formula & case & method & ⁷⁵As nuclear quadrupole coupling constant [MHz] & electric field gradient asymmetry parameter & net spin within the atom's Voronoi cell [electrons] & N$_s$↑ − N$_s$↓ in the atom's PAW sphere [electrons] & PAW-sphere p spin population of the atom [electrons] & d-orbital spin population in the atom's PAW sphere [electrons] \\
\hline
gallium arsenide & interstitial N, charge 0, spin 1/2, about C2v symmetry, nucleus: As with 1 N at 1.78 Å and 2 Ga at 2.41 Å, with the most spin & HSE06 hybrid DFT & -98.4 & 0.30 & 0.661 & 0.011 & 0.328 & 0.001 \\